Simulation summary

| Formula | System | Theory | Remark | Result |
|---|---|---|---|---|
| SiIN(C(CH3)(NCH(CH3)2))(CH(CH3)2) adsorbed on Ni/Si-terminated NiSi(010) (axes b < a < c) | - | rev-vdW-DF2 | - | shortest N–Si bond length between adsorbate and surface 1.84 angstrom; shortest bond from adsorbate Si to surface Si 2.35 angstrom; shortest I–Ni bond length between adsorbate and surface 2.81 angstrom; maximum C-C bond length within the adsorbate 1.53 angstrom; d$_{max}$(C-N) within the adsorbate 1.50 angstrom; r(N–Si) within the adsorbate 1.89 angstrom |
| SiH$_{3}$N(CH$_{3}$)$_{2}$ adsorbate on delta-Ni$_{2}$Si(100) indexed with b < a < c, Ni termination, precovered with Si at 13.4 nm⁻² | slab area 1.05 × 10⁻¹⁴ cm² per cell | rev-vdW-DF2 | the surface itself rearranges | shortest N–Si bond length between adsorbate and surface 2.02 angstrom; d$_{max}$(C-N) within the adsorbate 1.50 angstrom; r(N–Si) within the adsorbate 1.84 angstrom; d$_{max}$(Si-H) within the adsorbate 1.49 angstrom |